Computed values

We ran r2SCAN+rVV10 on HfCl4 adsorbed on a full inhibitor layer of (dimethylamino)trimethylsilane (bound by SiMe3(NMe2) → SiC3H9* + C2H6N*; 1.1 per nm²), less one molecule per cell, on ruthenium (0001) surface with an ordered (2×2) oxygen adlayer in hcp hollows at 1/4 monolayer coverage (lateral cell area: 1.76 nm²) and found that its minimum Cl(molecule)–Ru(surface) distance is 2.48 angstrom, its minimum Hf(molecule)–Ru(surface) distance is 2.69 angstrom, its minimum Hf(molecule)–O(surface) distance is 2.02 angstrom, its vertical distance of the precursor's Hf above the undisturbed layer's highest heavy atom is -1.2 angstrom and its adsorbate net charge from Bader analysis is -0.10 e.